{"compound": "tetragonal TaNb14Mo", "space_group": "P4/mmm", "system": "neutral Mo_{Nb} (site 4 of 5), 32-atom cell", "method": "r2SCAN", "mean outward shift of the defect site's first shell of neighbours [Å]": -0.042, "largest shift of a host atom [Å]": 0.043}
{"compound": "monoclinic ordered Mg0.75Zn0.25O", "space_group": "C2/m", "system": "neutral V_{Mg} (site 3 of 3), 32-atom cell", "method": "r2SCAN", "mean outward shift of the defect site's first shell of neighbours [Å]": 0.151, "largest shift of a host atom [Å]": 0.224}
{"compound": "rhombohedral Pt3NiCuAl3", "space_group": "R3", "system": "neutral Pt_{Ni}, 32-atom cell", "method": "r2SCAN", "mean outward shift of the defect site's first shell of neighbours [Å]": 0.043, "largest shift of a host atom [Å]": 0.088}
{"compound": "tetragonal HfPd9Sn2", "space_group": "P4/mmm", "system": "neutral V_{Pd} (site 3 of 4), 24-atom cell", "method": "r2SCAN", "mean outward shift of the defect site's first shell of neighbours [Å]": -0.027, "largest shift of a host atom [Å]": 0.055}
{"compound": "rock-salt YSe", "space_group": "Fm-3m", "system": "neutral Y vacancy, 32-atom cell", "method": "r2SCAN", "mean outward shift of the defect site's first shell of neighbours [Å]": -0.034, "largest shift of a host atom [Å]": 0.034}
{"compound": "orthorhombic SrCu2Al3", "space_group": "Cmcm", "system": "neutral V_{Sr}, 24-atom cell", "method": "r2SCAN", "mean outward shift of the defect site's first shell of neighbours [Å]": -0.033, "largest shift of a host atom [Å]": 0.184}
{"compound": "orthorhombic Y2Ge3", "space_group": "Immm", "system": "neutral V_{Y}, 25-atom cell", "method": "PBEsol", "mean outward shift of the defect site's first shell of neighbours [Å]": -0.043, "largest shift of a host atom [Å]": 0.251}
{"compound": "monoclinic Cd4Hg3Se3Te4", "space_group": "Cm", "system": "neutral V_{Te} (site 4 of 4), 42-atom cell", "method": "r2SCAN", "mean outward shift of the defect site's first shell of neighbours [Å]": -0.401, "largest shift of a host atom [Å]": 0.921}